Simulation summary

Within DFT-r2SCAN, the (100) face of monoclinic strontium tellurite (SrTeO3) (P2_1/c, No. 14) (top layer O, then Te, from the bulk band edges) is found to have an electron affinity (EA) of 1.53 eV. The (331) surface of BaSrAuAs (F-43m) (ending in half a plane of Au over Ba, from the bulk band edges) was studied in r2SCAN+rVV10, where its electron affinity (EA) equals 2.42 eV. The (111) face of orthorhombic BaZn2Si2O7 (Cmcm, No. 63) (top layer Ba, then 2 O, from the bulk band edges) was studied in DFT-r2SCAN, where its electron affinity (EA) equals 1.71 eV. Within r2SCAN+U+rVV10, the (10-11) face of CdI2-type cobalt bromide (top layer half a layer of Co, then Br, from the bulk band edges) is found to have an electron affinity (EA) of 4.87 eV. Within DFT-HSE06, the (001) face of monoclinic copper iodate (Cu(IO3)2) (P2_1, No. 4) (top layer I, then O and O, from the bulk band edges) is found to have an electron affinity (EA) of 3.36 eV. Within DFT-HSE06, the (001) face of pyroxene-type BiGaO3 (top layer half a layer of O, then Ga, from the bulk band edges) is found to have an electron affinity (EA) of 3.97 eV. The (010) face of monoclinic BaVAs2O8 (P2_1/c, No. 14) (top layer O, then O, As and O, from the bulk band edges) was studied in r2SCAN+U, where its electron affinity (EA) equals 5.12 eV. The (001) face of monoclinic CaLa2MoO6 (P2_1/c, No. 14) (top layer O, then 2 La, from the bulk band edges) was studied in DFT-HSE06, where its electron affinity (EA) equals 0.64 eV. Within DFT-HSE06, the (10-11) face of rhombohedral LuNb6Cl18 (R-3, No. 148) (top layer Cl, then Lu, from the bulk band edges) is found to have an electron affinity (EA) of 5.22 eV. Within DFT-r2SCAN, the (100) face of tetragonal Pd3PtS4 (P4_2/m, No. 84) (top layer half a layer of Pd, then Pd and 2 S, from the bulk band edges) is found to have an electron affinity (EA) of 5.23 eV. Within DFT-r2SCAN, the (0001) face of rhombohedral Ba2MgC6O6N6 (R-3, No. 148) (top layer Ba, then C3O3N3, from the bulk band edges) is found to have an electron affinity (EA) of 0.74 eV. The (001) face of orthorhombic Sr3CaCu4O8 (Pmmm, No. 47) (top layer SrO, then CuO and CaO, from the bulk band edges) was studied in DFT-HSE06, where its electron affinity (EA) equals 1.71 eV. The (110) face of double perovskite Ba2MgTeO6 (top layer 2 O, then Ba2MgTeO2, from the bulk band edges) was studied in DFT-HSE06, where its electron affinity (EA) equals 3.29 eV. Within DFT-HSE06, the (110) surface of Mg2HgCdS4 (I-42m) (ending in Mg2S2 over HgCdS2, from the bulk band edges) is found to have an electron affinity (EA) of 3.99 eV. Within DFT-HSE06, the (001) face of inverse spinel copper(II) gallate (Imma, No. 74) (top layer half a layer of Ga, then 2 O, from the bulk band edges) is found to have an electron affinity (EA) of 5.62 eV. The (10-14) face of rhombohedral PbSnTe2 (R3m, No. 160) (top layer Pb, then Te, from the bulk band edges) was studied in DFT-HSE06, where its electron affinity (EA) equals 3.98 eV. Within r2SCAN+U, the (100) face of rutile-type cobalt fluoride (top layer F, then Co, from the bulk band edges) is found to have an electron affinity (EA) of 3.86 eV. The (110) surface of Nd3TaO7 (C2221) (ending in O over O and 2 O, from the bulk band edges) was studied in DFT-HSE06 (remark: 4f levels left out), where its electron affinity (EA) equals 2.36 eV. Within DFT-HSE06, the (101) surface of Ag2Ti2P2S11 (Pnma) (ending in 2 S over AgS3, from the bulk band edges) is found to have an electron affinity (EA) of 4.58 eV. Within r2SCAN+U, the (110) surface of MgMnSi2O6 (C2/c) (ending in O over Mn, from the bulk band edges) is found to have an electron affinity (EA) of 2.88 eV. Within DFT-r2SCAN, the (11-2) face of monoclinic BaHf(PO4)2 (C2/m, No. 12) (top layer O, then O, O and PO, from the bulk band edges) is found to have an electron affinity (EA) of 2.26 eV. The (010) surface of BaMn3(P2O7)2 (P21/c) (ending in O (out of MnO3) over PO, O, MnO2 (out of MnO3) and O, from the bulk band edges) was studied in DFT-HSE06, where its electron affinity (EA) equals 3.07 eV. Measurements on HgTe (F-43m) find an electron affinity of 5.5 eV. The (10-10) surface of HgTe (P3221) (ending in Te over Hg, from the bulk band edges) was studied in DFT-HSE06, where its electron affinity (EA) equals 4.14 eV. Within DFT-HSE06, the (010) surface of Ba2FeO4 (P21/c) (ending in BaO over BaO, from the bulk band edges) is found to have an electron affinity (EA) of 2.09 eV. Within DFT-r2SCAN, the (210) face of cubic Sr3NF3 (Pm-3m, No. 221) (top layer SrF2, then Sr2NF, from the bulk band edges) is found to have an electron affinity (EA) of 0.88 eV. Within DFT-r2SCAN, the (001) face of orthorhombic La3NbO7 (Cmcm, No. 63) (top layer 2 O, then LaNb, from the bulk band edges) is found to have an electron affinity (EA) of 2.74 eV. The (100) face of monoclinic RbMnP2O7 (P2_1/c, No. 14) (top layer O, then PO and 2 O, from the bulk band edges) was studied in DFT-HSE06, where its electron affinity (EA) equals 7.21 eV. The (10-11) face of trigonal CaMgMnF6 (P-31c, No. 163) (top layer F, then Mg (out of MgF) and F, from the bulk band edges) was studied in r2SCAN+U, where its electron affinity (EA) equals 1.82 eV. The (10-1) face of monoclinic BaSrCa2Se4 (P2/m, No. 10) (top layer Se, then SrCa, from the bulk band edges) was studied in r2SCAN+rVV10, where its electron affinity (EA) equals 2.66 eV. Within DFT-HSE06, the (150) surface of Pb5ZrTi4O15 (Cmm2) (ending in Pb5O5 over ZrTi4O10, from the bulk band edges) is found to have an electron affinity (EA) of 1.98 eV. The (101) face of tetragonal K2MgCl4 (I4/mmm, No. 139) (top layer half a layer of Cl, then K, from the bulk band edges) was studied in DFT-HSE06, where its electron affinity (EA) equals 1.09 eV. Within DFT-HSE06, the (011) face of monoclinic ZrSnF6 (P2/c, No. 13) (top layer F, then F and ZrF, from the bulk band edges) is found to have an electron affinity (EA) of 2.98 eV.